{"formula": "SrLa2Zn3", "sg": "P4/mmm", "xc": "r2SCAN", "wavelength at the reflectance minimum [nm]": 620, "reflectance at the dip [%]": 59}
{"formula": "ScNiPb", "sg": "P-62m", "xc": "r2SCAN", "wavelength at the reflectance minimum [nm]": 610, "reflectance at the dip [%]": 48}
{"formula": "Ba3Ag3Al8", "sg": "Immm", "xc": "r2SCAN", "wavelength at the reflectance minimum [nm]": 700, "reflectance at the dip [%]": 53}
{"formula": "La6Mg23Bi", "sg": "Fm-3m", "xc": "r2SCAN", "wavelength at the reflectance minimum [nm]": 420, "reflectance at the dip [%]": 55}